Compound	Space group	Case	Method	IP [eV]
In3 O6 V1	Ia-3	(111) slab	r2SCAN+U	4.81